Computed values

Formula & Symmetry & Case & Method & Mean atomic volume [Å³ per atom] \\
\hline
AgAl5S8 & F-43m & at 9 GPa & GGA-PBE & 17 \\
B3P2As & I-4m2 & -0.5% strain applied along the [100] axis & r²SCAN & 12 \\
CrTeO6 & P4mm & - & PET-OMAD-S (machine-learned potential) & 14 \\
NbW2Mo3C6 & P3m1 & - & GGA-PBE & 11 \\